Calculated properties

Formula & Symmetry & Functional & K0 [GPa] \\
\hline
Li24Mn3GeCl32 & I4/mmm & r²SCAN+U & 30 \\
L21 Ni2TaAl & - & r²SCAN & 211 \\
La6WO12 & R-3 & r²SCAN+rVV10 & 136 \\
Pt5Cu2Sn & Pbam & r²SCAN & 215 \\